DFT results

crystal  case  functional  remark  out-of-plane polar cation-anion offset in cation plane 7 [Å]  out-of-plane polar cation-anion offset in cation plane 8 [Å]  out-of-plane polar cation-anion offset in cation plane 9 [Å]  out-of-plane polar cation-anion offset in cation plane 10 [Å]  out-of-plane polar cation-anion offset in cation plane 11 [Å]  out-of-plane polar cation-anion offset in cation plane 12 [Å]
a shorted capacitor of tetragonal (P4mm) PbZr0.5Ti0.5O3 (001) between Ir-ended IrAl(001) electrodes  17 cation planes thick, ending in (Zr,Ti)O2, ordered alloy, CsCl-type IrAl strained to fit the film, abrupt single-domain model, planes counted from the interface that the polarization points away from  r²SCAN+rVV10  not checked against measurements; the electrode is strained by up to 5.7%  0.31  0.41  0.31  0.42  0.31  0.42